r²SCAN on r²SCAN+rVV10 geometries run on silanol-terminated SiO2 (α-cristobalite, (101) face) with 4.9 single ≡Si–OH sites per nm², C atom (in a molecule with no bond to the surface; bonded to 3 H and C) of intact adsorbed BuPO3H2, adsorbate coverage of 0.61 per nm² finished: Bader atomic charge q(C) in the electronic ground state = -0.04 e, Bader charge of C with the core hole (hole charge included) = -1.12 e, extra electrons in the adsorbate's Bader volumes with the core hole relative to the ground state (overestimate of charge transfer) = 0.03
r²SCAN on r²SCAN+rVV10 geometries run on Ru(0001) fully covered with fcc-site H, C atom (in CH4, which has no bond to the surface; bonded to 4 H) of reacted AlMe2(OiPr) (split into C4H10AlO (on Ru) and CH4 (with H from the slab, with no bond to the surface)), adsorbate coverage of 0.99 per nm² (remark: other products may be lower; the hole is probably overscreened in this small cell) finished: Bader charge of C with the core hole (hole charge included) = -1.16 e, extra electrons in the adsorbate's Bader volumes with the core hole relative to the ground state (overestimate of charge transfer) = 0.26